First-principles data

Bi2MnFeO6 in Cm was studied in r2SCAN+U+rVV10, where its formation energy per atom equals -1.57 eV/atom. Within diffusion Monte Carlo on cohesion (with LDA's fixed nodes, against r2SCAN+rVV10), Y2CBr2 in P-3m1 is found to have a cohesive energy correction ΔE_coh from diffusion quantum Monte Carlo of -0.12 eV/atom. Within r2SCAN+U, K3CrO4 (potassium hypochromate) in C2 is found to have a net magnetization of 0.12 Bohr magnetons per atom. NbPdSi in Pnma was studied in PBE, where its density equals 8.23 g/cm^3, its energy relative to competing phases equals -22 meV per atom, its cohesive energy equals 5.78 eV/atom and its DOS at E_F equals 0.59 per eV per atom.